Calculations on cubic Gd2Sn2O7 (gadolinium stannate) [#227] (+1.8% shear strain between [110] and [001]) with rigid-ion Morse (force field) yield a strain energy of 1.171 meV per atom and a shearing stress (τ) of 1.555 GPa.
With r²SCAN, we obtain for trigonal Al1 In3 N6 Sc2 [#156] (+1.2% biaxial strain in the (0001) plane) a strain energy of 4.514 meV per atom and a mean in-plane stress (negative in compression) of 5.466 GPa.
Calculations on Ga2Al2B3As7 [R3m] (+1.5% biaxial strain in the (0001) plane) with GGA-PBEsol yield a strain energy of 4.757 meV per atom and a mean in-plane stress (negative in compression) of 2.655 GPa.
Calculations on orthorhombic In3 Ni5 [#65] (-1.6% biaxial strain in the (010) plane) with HSE yield a strain energy of 4.076 meV per atom and a mean in-plane stress (negative in compression) of -3.090 GPa.
Calculations on M-Nb2O5 [I4/mmm] (+2% uniaxial strain along [110]) with GGA-PBEsol yield a strain energy of 4.563 meV per atom, a longitudinal stress in uniaxial tension (+) or compression (−) of 4.924 GPa and a directionally averaged hole effective mass (harmonic mean) of 6.830 m_e.
Calculations on trigonal Cr2 S3 Se1 [#156] (+1% biaxial strain in the (0001) plane) with r2SCAN+D3(BJ) yield a strain energy of 2.542 meV per atom and a mean in-plane stress (negative in compression) of 2.424 GPa.
With MACE-MPA-0 (machine-learned potential), we obtain for monoclinic Mg1 O8 P2 Sn1 [#12] (-1% biaxial strain in the (010) plane) a strain energy of 0.931 meV per atom and a mean in-plane stress (negative in compression) of -1.273 GPa.
With PET-OMAD-S (machine-learned potential), we obtain for rhombohedral C3 Hf1 Si1 Ti3 [#160] (-0.5% uniaxial strain along [0001]) a strain energy of 0.252 meV per atom and a longitudinal stress in uniaxial tension (+) or compression (−) of -1.389 GPa.